Calculated properties

At the PBE+D3(BJ) level, In3GaSe2S2 (P3m1) (-3% biaxial strain in the (0001) plane) shows an out-of-plane strain normal to (0001) of 1.743 %.

At the r2SCAN level, ZrHfAl₄C₅ (R3m) (+2% (0001) biaxial strain) shows an out-of-plane strain normal to (0001) of -0.768 %.

According to PBEsol, Cr2AlNbSe6 (R3) (-0.75% biaxial strain in the (0001) plane) has an out-of-plane strain normal to (0001) of 0.785 %.

According to PBEsol, Ga₅As₂Sb₃ (R3m) (+2% (0001) biaxial strain) has an out-of-plane strain normal to (0001) of -1.012 %.

At the PBE+D3(BJ) level, NbMo₂TiS₈ (P3m1) (+2% (0001) biaxial strain) shows an out-of-plane strain normal to (0001) of -0.666 %.

At the r2SCAN level, HgSr₂B₂O₆ (R3̄m) (-1% (0001) biaxial strain) shows an out-of-plane strain normal to (0001) of 0.896 %.

According to PBEsol, Zn₅CoO₆ (P3m1) (-1% (0001) biaxial strain) has an out-of-plane strain normal to (0001) of 0.997 %.

At the PBE level, ZnMgO₂ (P3m1) (-0.5% (0001) biaxial strain) shows an out-of-plane strain normal to (0001) of 0.501 %.